Crystal; System; Method; Remark; Result
a free-standing (100) film of 8 cation layers cut from tetragonal (P42/nmc) HfO2; indexed on a 3.6 × 3.6 × 5.2 Å cell, with 4 H2O taken up on each face per 37 Å² cell; r2SCAN+rVV10; "not checked against measurements; it may have no barrier to the lower form; some molecules are loosely bound and turn easily; sensitive to the arrangement of H; only metastable"; "average Bader charge per cation in cation layer 7 from the higher-E_vac surface 2.68 e; average Bader charge per cation in cation layer 8 from the higher-E_vac surface 2.64 e"
free-standing ZrO₂ slab (parent phase: polar orthorhombic Pca21, orientation: (011), cation layers: 12); polar axis along c, clean surfaces, labeled by the as-cut polarization; r2SCAN+rVV10; "not checked against measurements; the film left that phase as it relaxed, and what it became depends on the search"; "layer-averaged cation Bader charge (cation layer 7, numbered from the positive face of the polarisation) 2.67 e; layer-averaged cation Bader charge (cation layer 8, numbered from the positive face of the polarisation) 2.67 e; layer-averaged cation Bader charge (cation layer 9, numbered from the positive face of the polarisation) 2.67 e; layer-averaged cation Bader charge (cation layer 10, numbered from the positive face of the polarisation) 2.66 e; layer-averaged cation Bader charge (cation layer 11, numbered from the positive face of the polarisation) 2.64 e; layer-averaged cation Bader charge (cation layer 12, numbered from the positive face of the polarisation) 2.62 e"
unsupported (011) nanosheet comprising 8 cationic layers of m-Hf₀.₅Zr₀.₅O₂ (P21/c); alternating Hf and Zr planes, 1 O replaced by NH per 38 Å² cell on each surface; r2SCAN+rVV10; "not checked against measurements; sensitive to the arrangement of H"; "average Bader charge per cation in cation layer 7 from the higher-E_vac surface 2.64 e; average Bader charge per cation in cation layer 8 from the higher-E_vac surface 2.56 e"
(100) slab in vacuum with 8 cation layers cleaved from bulk rock-salt MgO (space group Fm-3m); 2×2 slab model with a 35 Å² cross section, 4 HF added to each of its two faces; r2SCAN+rVV10; "not checked against measurements; it may have no barrier to the lower form; sensitive to the arrangement of H; only metastable"; "average Bader charge per cation in cation layer 7 from the higher-E_vac surface 1.67 e; average Bader charge per cation in cation layer 8 from the higher-E_vac surface 1.69 e"